Computed values

formula	system	theory	remark	quadrupole coupling C_Q of ⁷¹Ga [MHz]
InGaZnO₄ in the amorphous phase	Ga atom (bonded to 4 O at 1.82 to 1.91 Å), non-defective cell, melt-quench realization 7	r²SCAN with semicore states	such values missed their lab check; a learned potential made the glass; the sign means little, as η is near 1	-17.2